First-principles data

| Formula | Symmetry | Case | Theory | Remark | Electron affinity (EA) [eV] | measured |
|---|---|---|---|---|---|---|
| SnHfO3 | R-3 | sheet, 1 layer | DFT-LDA | - | 2.32 | - |
| β-Si3N4 (0001) surface | P6_3/m | film 4.4 angstroms in thickness | HSE | - | 4.10 | Si3N4 (amorphous): electron affinity 2 eV |
| HgGeNAs (11-20) surface | P3m1 | film 5.8 angstroms in thickness | TPSS | - | 4.67 | - |
| Al2GaInP4 (11-20) surface | P3m1 | film 7.8 angstroms in thickness | HSE06@PBE | - | 3.50 | - |
| AgBiSCl2 | Cmcm | (100) surface, 4.0 Å film | GGA-PBEsol | - | 4.26 | - |
| SnO2 | P42/nmc | (100) surface, 10.8 Å film | GGA-PBE | - | 6.30 | SnO2 (rutile, P42/mnm): electron affinity 4.5 eV (approximate, from conduction band minimum versus vacuum) |
| karrooite (Ti2MgO5) | Cmcm | (001) facet, film 5.1 angstroms in thickness | RPBE | - | 3.23 | - |
| SnSiO4 (110) surface | I4_1/amd | film 7.0 angstroms in thickness | PBE+D3(BJ) | - | 6.17 | - |
| thortveitite (Sc2Si2O7) | C2/m | (110) facet, film 5.1 angstroms in thickness | GGA-PBE | - | 3.31 | - |
| HgS (10-10) surface | P6_3mc | film 3.6 angstroms in thickness | revTPSS | - | 4.10 | - |
| Cu2O | Pn-3m | (111) surface, 7.5 Å film | GGA-PBE | - | 4.33 | Cu2O (Pn-3m): electron affinity 3.1 eV (approximate value) |
| InScO3 (11-20) surface | R3c | film 10.8 angstroms in thickness | r²SCAN | - | 4.21 | - |
| wurtzite GaP (11-20) surface | - | film 3.9 angstroms in thickness | GGA-PBEsol | - | 3.87 | GaP (cubic, F-43m): electron affinity 4 eV |
| InS | C2/m | 2D form, 2 monolayers | HSE06@PBE | - | 3.61 | - |
| SnPtS2Se2 | P2/m | sheet, 2 layers | r2SCAN+D3(BJ) | - | 4.81 | - |
| Sc2O3 (100) surface | C2/m | film 16.9 angstroms in thickness | PW91 | - | 2.78 | - |
| diamond-cubic Ge | Fd-3m | (001) surface, 7.1 Å film, hydrogen-capped | r²SCAN | - | 3.21 | - |
| cubic GaN (110) surface | - | film 6.4 angstroms in thickness | r²SCAN | - | 3.97 | GaN (P63mc): electron affinity 4.1 eV (n-type) |
| InScYN3 (110) surface | I4mm | film 4.7 angstroms in thickness | GGA-PBEsol | - | 3.02 | - |
| SnCs2BrCl5 (100) surface | I4mm | film 11.1 angstroms in thickness | GGA-PBEsol | - | 4.59 | - |
| Ga2Te2ClI | P2/m | 2D form, number of layers: 1 | HSE06@PBE | doubtful | 4.11 | - |
| orthorhombic MgLiN (001) surface | - | film 10.0 angstroms in thickness | GGA-PBE | - | 2.46 | - |
| GeSb2SeTe3 | - | 2D form | GGA-PBE | doubtful | 4.89 | - |
| NaC (110) surface | I4_1/acd | film 4.8 angstroms in thickness | LAK | - | 0.80 | - |